DFT results

According to r2SCAN+rVV10, the band of the Zn-C stretch of CH2 bonded to C and Zn (one mode per cell) at the reacting site after the step ZnEt2 → ZnEt* + Et* on clean Ir(111) (slab model with a cell area of 1.0 nm²) (remark: noisy force constants; the product may have lower forms) has a Cartesian interatomic force constant along the bond of 9.2 eV/Å². According to r2SCAN+rVV10, the band of the Al-O stretch of OH bonded to Al and In (mixed with the Al-O stretch of OH bonded to Al and Zn; one mode per cell) at the reacting site after the step O-AlCl2* + H2O → O-AlCl(OH)* + HCl (earlier: AlCl3 monomer binds at O-H and loses Cl as HCl) on OH-terminated amorphous InGaZnO4 (6.9 OH nm⁻²) (slab model with a cell area of 1.2 nm²) (remark: one small patch, and a learned potential made the glass; noisy force constants; the product may have lower forms) has a Cartesian interatomic force constant along the bond of 12.2 eV/Å² and a participation of the named motion in the band of 45 %.